Computed values

We ran r2SCAN ΔSCF on r2SCAN+rVV10 geometries on a surface As atom (bonded to 3 Ga, and to W of the adsorbate; 0.3 Å below the adsorbate-free surface's top heavy atom) beside the adsorbed product of the step WF6 → WF5* + F* on bare GaAs(110) (coverage 0.74 per nm²) (remark: its lab check passed, but had no case like this; its calibration, in a metal, may not carry over; the product may have lower forms; less sure, as electrons probably drifted into a level that the hole pulls down) and found that its As 3d5/2 core ionization energy (relative to the vacuum level of the surface with no adsorbate, calibrated using one experimental peak) is 45.91 eV.